[r²SCAN+rVV10] trimethylsilylated α-cristobalite SiO2(101) (2.4 OSiMe3/nm², 2.4 OH/nm²), O atom (in a molecule with no bond to the surface; bonded to H and C; donating an H bond to O) of intact adsorbed HCOOH, θ = 0.61 nm⁻² (remark: one of several forms of this termination; at best metastable, as a reacted form is lower): O–H bond length = 1.00 angstrom, O–C bond length = 1.31 angstrom, H···acceptor distance of the hydrogen bond donated to O = 1.67 angstrom, z coordinate relative to the highest non-hydrogen atom of the slab without adsorbate = -0.9 angstrom